| crystal | symmetry | case | theory | remark | result |
|---|---|---|---|---|---|
| ordered AlSb0.75As0.25 | P-43m | Hf dopant on an Al site (Hf_Al), chemically ordered alloy | hybrid DFT (HSE06) | this method missed its lab check on levels | zero phonon line (hole capture at charge 0) 1.10 eV; relaxation energy (hole capture at charge 0) 0.07 eV; emission peak if radiative (hole capture at charge 0) 1.02 eV; emission width at 300 K (hole capture at charge 0) 0.15 eV |
| CO on Al/Co-terminated CoAl(110) with 11.0 preadsorbed O atoms/nm² | - | 0.91 nm² of surface per periodic cell | optB88-vdW//rev-vdW-DF2 | the same calculation in rev-vdW-DF2 missed its lab check on clean surfaces; the surface itself rearranges; the layer rearranges into a higher form than its reference, and a lower one may exist | adsorption energy (negative if bound) -1.99 eV; change in adsorption energy from the clean surface (positive if weaker) 0.23 eV |
| an O vacancy near the interface of amorphous SiO2 on amorphous InGaZnO4 (model 2) | - | 0.4 Å into the amorphous SiO2 from interface 1 | DFT (r2SCAN) | one site in one model; a metastable level in HSE06; includes a wider rearrangement of the stack; an unsure charge correction; the same calculation in HSE06 missed its lab check | transition level above valence band of amorphous InGaZnO4 (+2/+1) 0.92 eV |
| tetragonal (P42/nmc) HfO2 with Gd on 12.5% of the cation sites and compensating vacancies on 3.12% of the O sites | - | clamped to the polar phase's (111) plane at 0% biaxial strain, in its own lowest orientation, one quasi-random Hf28Gd4O62 cell | DFT (LDA) | not checked against measurements; the tetragonal cell is distorted, and is tetragonal only on average; 4f levels left out | calculated band gap (counting any defect levels) 4.3 eV |
| diffusion of Ge along the fcc Au Σ5 (310)[001] symmetric tilt GB | - | - | DFT (PBEsol) | the same calculation in r2SCAN missed its lab check | activation energy in the easiest direction minus the bulk's -0.26 eV; activation energy in the easiest direction minus the bulk's, plus the segregation energy -0.81 eV |
| amorphous InGaZnO4 of low density (4.75 g/cm³) | - | Ga atom (neighbours O at 1.82, 1.87, 2.04 and 2.12 Å; H at 1.69 Å; nearest metal Zn at 2.72 Å; 1.67 Å from the defect) at an O vacancy holding one H (charge +1; as H on metal; the missing O was bonded to 2 In and 1 Ga; nearest metals Ga at 1.7 Å, In at 2.2 Å, In at 2.3 Å, Ga at 3.0 Å and Zn at 3.1 Å) | DFT (r2SCAN) | not checked against measurements; a learned potential made the glass; without the cell's charged background, about 0.2 eV higher per unit of positive charge; with the core hole its sign may differ | initial-state Ga 1s binding-energy shift (relative to its element's mean in the defect-free film) 0.18 eV; initial-state Ga 1s binding-energy shift (relative to the same atom without the defect) 0.21 eV |
| aqueous cleavage of the Si-O bond of Si(OSi(OH)3)F2-OSi(OH)3 (a cluster model of SiO2) by HF2⁻ | - | 3 additional explicit water molecules, 1 M etchant, associative mechanism | ωB97M-V/C-PCM//B3LYP-D4 | this method missed its lab check | Gibbs energy barrier at 25 °C (largest rise from the reactants or any minimum reached first) 30.8 kJ/mol; log10 of the Eyring rate per bond in s⁻¹ (25 °C, 1 mol/L of etchant) 7.4 |
| otherwise clean (110)-oriented InAs surface | - | reaction Al(CH3)2* → AlCH3* + CH3* (decomposition of an adsorbed fragment; the group's CH3 moves to a surface In atom that is bonded to its site, and its Al atom bonds to a surface As atom that is two bonds from its site) at two bonded surface atoms (In-CH3 and As-Al(CH3)2), cell cross-section 1.57 nm² parallel to the surface | RPBE//r2SCAN+rVV10 | not checked against measurements; the surface rearranged as it relaxed | reaction energy 0.42 eV; reaction energy (to the product, at the best site found) 0.02 eV |
| Ge(100)-(2×1) with 0.5 ML SH and 0.5 ML H (one of each on every dimer, SH all on one side of the row) | - | band of the rock of CH3 bonded to Si (mixed with the antisymmetric Si-C stretch of CH3 bonded to Si; bend of SH bonded to Ge; the 2nd highest in wavenumber of 3 such; 2 modes per cell) at the reacting site after the step S-H* + SiMe3(NMe2) → S-SiMe3* + HNMe2, cell covering 1.3 square nanometres | r2SCAN+rVV10 | not checked against measurements; the product may have lower forms | infrared intensity (per cell, field normal to the surface) 3.6 km/mol |
| Si0.5Ge0.5(100) 2×1 with a single Cl bonded to each dimer atom | - | etch step Cl(g) → Cl (on its neighbour Si), with none of the surface's bonds parted (the first reaction of Cl• near the Si-Si back bond of (*Ge)(*GeCl)(*Si)SiCl), simulation cell with a 1.22 nm² cross-section parallel to the surface | r2SCAN+rVV10 | its electronic state is in doubt; one random arrangement of the alloy; the etchant has already bound at the start; the saddle may be that of another motion | zero-point correction to the activation barrier (from the start of the path) -0.02 eV |
| Pt | Fm-3m | close-packed step with a triangular microfacet (type B) between (111) terraces, non-reconstructed (331) vicinal slab, 1 ML step height, 5.6 Å terrace width | DFT (PBEsol) | - | lowering of the step energy by relaxation (per period) 205 meV; number of missing neighbours per period (within 3.32 Å, beyond the terraces') 2; step period 2.77 Å; step height 2.26 Å |
| substrate-free TiO2 film (tetragonal rutile, P42/mnm) with (110) orientation and 6 layers of cations | - | p(2×1), clean surfaces, 1 La on Ti sites plus 1 H interstitial per 38 Å², dopants in the top cation layer | r2SCAN+rVV10 | this method missed its lab check | segregation energy from the film's middle (negative if favorable) -1.962 eV per La |
| hydroxylated monoclinic HfO2(-111), with 2.3 terminal OH and 2.3 bridging OH per nm² | - | band of the symmetric Mo-F stretch of F bonded to Mo (one mode per cell) at the reacting site before the step O-MoF5* + H2O → O-MoF4(OH)* + HF (earlier: MoF6 binds at O-H and loses F as HF), 1.3 nm² cell | rev-vdW-DF2 | other bonds also changed, which the equation doesn't show | mean length of the stretching bonds 1.856 Å |
| dissociation of adsorbed Al(CH3CH(CH2)CH3)2(CH2CHCH2) into adsorbed Al(CH3CH(CH2)CH3)(CH2CHCH2) and adsorbed CH3CH(CH2)CH3 on Al-terminated Ni2Al3(10-11) | - | - | r2SCAN+rVV10//rev-vdW-DF2 | this method puts whole depositions too far uphill | reaction energy (each species adsorbed separately) -0.57 eV |
| RhSi | Pnma | unsupported Ø 0.94 nm nanowire with [100] axial orientation, made, 28-atom Rh14Si14 repeat unit, axial transport at 300 K | DFT (r2SCAN) | not checked against measurements; partly reconstructed from the ideal cut; very sensitive to the Fermi level | ballistic conductance (Fermi level shifted by -0.2 eV) 2.17 G₀; ballistic conductance (Fermi level shifted by -0.1 eV) 1.11 G₀; ballistic conductance (Fermi level shifted by +0.1 eV) 3.15 G₀; ballistic conductance (Fermi level shifted by +0.2 eV) 1.81 G₀ |
| amorphous In-Ga-O with In:Ga = 1:5 | - | O atom (bonded to 3 Ga at 1.86 to 1.89 Å), defect-free, melt-quenched sample 3 | r2SCAN with semicore states | such values missed their lab check; a learned potential made the glass | quadrupole coupling C_Q of ¹⁷O 5.39 MHz |